Calculations on TaWMo₂C₄ (P2/m) with PBEsol yield a DOS near E_F (about ±0.2 eV) of 0.509 states/eV per atom, a G_Hill of 193.3 GPa, a Hill Young's modulus E_H of 492.1 GPa, a VRH Poisson's ratio of 0.273, a longitudinal sound speed in the polycrystalline material of 7.154 km s⁻¹ and a polycrystalline shear wave velocity of 3.998 km s⁻¹.
With r2SCAN, we obtain for La₂YHf (Pmmm) a DOS near E_F (about ±0.2 eV) of 1.160 states/eV per atom, a mean magnitude of the group velocity on the Fermi surface of 3.218 10⁵ m/s, a Drude plasma energy ħω_p averaged over directions of 3.694 eV and a ⟨ρλ⟩ (orientational average) of 14.78 10⁻¹⁶ Ω m².
With r2SCAN+SOC, we obtain for Heusler TiCo₂Ga a DOS near E_F (about ±0.2 eV) of 0.336 states/eV per atom, a maximum atom-resolved spin moment of 0.803 μ_B and a maximum magnitude of the site-projected orbital moment of 0.017 μ_B.
Calculations on Hf₂Ta₃Rh (R-3m) with PBEsol yield a DOS near E_F (about ±0.2 eV) of 0.480 states/eV per atom, a G_Hill of 77.66 GPa, a Hill Young's modulus E_H of 204.7 GPa, a second-order elastic constant C11 of 282.3 GPa, a second-order elastic constant C12 of 116.8 GPa and a second-order elastic constant C13 of 149.0 GPa.
With rev-vdW-DF2, we obtain for Li (Im-3m) (uniaxially strained by -1.2% along [001]) a DOS near E_F (about ±0.2 eV) of 0.484 states/eV per atom, a mean magnitude of the group velocity on the Fermi surface of 8.302 10⁵ m/s, a strain energy of -0.043 meV/atom and a uniaxial stress (+ tensile, − compressive) of 0.049 GPa.
With r2SCAN, we obtain for BaPt₃Ag₂ (P6/mmm) a DOS near E_F (about ±0.2 eV) of 0.298 states/eV per atom.
With BEEF-vdW, we obtain for NaZr₂PTe₂ (R-3m) a DOS near E_F (about ±0.2 eV) of 0.298 states/eV per atom.
Calculations on Ni₈Sn (I4/mmm) ((001) plane strained biaxially by -3%) with HSE03 yield a DOS near E_F (about ±0.2 eV) of 0.338 states/eV per atom, a spin polarization around the Fermi energy of -20.33 % and a maximum atom-resolved spin moment of 0.833 μ_B.
With HSE12s+SOC, we obtain for W₆PtAg (Pm-3) a DOS near E_F (about ±0.2 eV) of 0.765 states/eV per atom.
Calculations on Ti₂ZnGa₃ (R-3m) with HSE06 yield a DOS near E_F (about ±0.2 eV) of 0.429 states/eV per atom.
With r2SCAN, we obtain for TaSi₃Ge₄ (Pm) a DOS near E_F (about ±0.2 eV) of 0.503 states/eV per atom.
With r2SCAN, we obtain for ZnPtSn (F-43m) (fixed MgPtSn cell) a DOS near E_F (about ±0.2 eV) of 0.387 states/eV per atom, a mean magnitude of the group velocity on the Fermi surface of 10.83 10⁵ m/s, a Drude plasma energy ħω_p averaged over directions of 7.655 eV and a ⟨ρλ⟩ (orientational average) of 9.370 10⁻¹⁶ Ω m².
Calculations on PbSi₃C₃Sn (Pm) ((001) plane strained biaxially by -1%) with PBEsol yield a DOS near E_F (about ±0.2 eV) of 0.280 states/eV per atom, a strain energy of 2.428 meV/atom and an avg. in-plane stress (+ = tension) of -2.532 GPa.
Calculations on TiW₃ (P4/mmm) with r2SCAN+rVV10 yield a DOS near E_F (about ±0.2 eV) of 0.705 states/eV per atom and a mean magnitude of the group velocity on the Fermi surface of 5.799 10⁵ m/s.
Calculations on Ti₆Ga₂C (P4/mmm) (uniaxially strained by +2% along [001]) with LAK yield a DOS near E_F (about ±0.2 eV) of 0.931 states/eV per atom.
Calculations on Ti₂Hf₃WC₃ (P3m1) with rev-vdW-DF2 yield a DOS near E_F (about ±0.2 eV) of 0.760 states/eV per atom.